First-principles data

Task: estimate the r2SCAN+rVV10, against HSE06's band edges result for a substitutional P impurity at the S site in BeCdS2 [P4_12_12, tetragonal].
Answer: distance of the deepest charge transition level from the closer band edge 1.30 eV, donor depth below Ec 2.43 eV, acceptor ionization energy ΔEA from the valence band edge 1.30 eV, classical energy barrier to non-radiative capture at the defect 1.46 eV and photon energy at the acceptor emission maximum 1.74 eV

Q: What does a hydrogen-like model (on r2SCAN's band mass) give for a substitutional Li impurity at the Zn site in ordered ZnSe0.25S0.75 [R3m, rhombohedral] (remark: a hydrogen-like estimate)?
A: The distance of the deepest charge transition level from the closer band edge is 0.13 eV and the acceptor ionization energy ΔEA from the valence band edge is 0.13 eV.

Q: What does r2SCAN, against HSE06's band edges give for a substitutional N impurity at the O site in CuKO12U2V2 [Pc, monoclinic]?
A: The distance of the deepest charge transition level from the closer band edge is 0.64 eV and the dopant acceptor level above the VBM is 0.64 eV.

Q: What does a hydrogen-like model (on r2SCAN+rVV10's band mass) give for a substitutional Be impurity at the Al site in Al2BiSb [I-42d, tetragonal] (remark: a hydrogen-like estimate)?
A: The distance of the deepest charge transition level from the closer band edge is 0.03 eV and the dopant acceptor level above the VBM is 0.03 eV.